compound & space group & case & functional & remark & result \\
\hline
gas-phase dissociation MgCp → Mg + Cp & - & - & PBE0-D3(BJ)//ωB97X-D3(BJ) & not checked against measurements & bond dissociation energy at 0 K 2.00 eV \\
gas-phase dissociative electron attachment e⁻ + Ge(NHMe)(NEtMe) → Ge(NHMe) + NEtMe⁻ & - & - & B2GP-PLYP-D3(BJ)//ωB97X-D3(BJ) & not checked against measurements & thermochemical threshold energy at 0 K 2.51 eV \\
atomic Cl adsorbed on Al-terminated θ-CuAl2(001) precovered with 15.7 Al per nm² & - & 1.46 nm² cell & rev-vdW-DF2 & the surface itself rearranges & net Bader charge on the adsorbate -0.82 e; work function change on adsorption 0.39 eV; highest harmonic wavenumber of the adsorbate 307 cm-1 \\
interstitial H in a non-crystalline In-Ga-Zn mixed oxide (In:Ga:Zn = 5:1:3 by moles of metal) & - & q = +1, hydroxyl site: O coordinated by In (2.21 Å), In (2.33 Å), In (2.44 Å), next O 1.68 Å away from H & r²SCAN & a learned potential made the glass; this method's wavenumbers just missed their lab check & harmonic O-H stretch wavenumber 2935 cm-1; O-H bond length 1.005 Å; Bader charge of H 0.61 e \\
ordered Hf$_{0.5}$Zr$_{0.5}$O$_2$ & P2$_1$, no. 4 & interstitial Cu, ordered alloy, elemental reference states for all atomic chemical potentials & r2SCAN with HSE06 band edges & a lower state may be missing; not checked against measurements & formation energy with Fermi level in mid gap 3.27 eV; most stable charge with Fermi level in mid gap 1 e \\
CH2C(O)CHCHCHC* dissociation to CH2C(O)CCHCHC* + H* at the (211) surface of rhodium & - & - & harmonic transition-state theory on optB88-vdW//rev-vdW-DF2 & the same calculation in rev-vdW-DF2 missed its lab check on barriers & log10 of the forward rate constant in s⁻¹ (200 °C) 4.4; log10 of the forward rate constant in s⁻¹ (300 °C) 6.0; log10 of the forward rate constant in s⁻¹ (400 °C) 7.1; log10 of the backward rate constant in s⁻¹ (300 °C, per site at unit coverages) 2.9 \\
an isolated pair of neutral B and Re atoms & - & lowest electronic state found, relative to the separate atoms & scalar-relativistic MP2 & not checked against measurements & interaction energy (0.5 Å apart) 581.4 eV; interaction energy (0.6 Å apart) 325.3 eV \\
MoCl$_5$ adsorbate on non-crystalline SiO$_2$ with an areal density of 4.1 Si-CH$_3$ groups per nm² & - & undissociated, 0.69 molecules/nm² & rev-vdW-DF2//r2SCAN+rVV10 & not checked against measurements; one small patch, and a learned potential made the glass & adsorption energy (negative if bound) -0.48 eV \\